First-principles data

hexagonal Mn6Ge2B (space group P-62m), dilute Si dopant
functional: DFT-r2SCAN
remark: it replaces B; with a chemical potential of -0.89 eV for the replaced atom
enthalpy of solution from the pure element: -1.16 eV

orthorhombic ZrRh (space group Pnma), dilute Cu dopant
functional: DFT-r2SCAN
remark: it replaces Rh; with a chemical potential of -1.72 eV for the replaced atom
enthalpy of solution from the pure element: -0.23 eV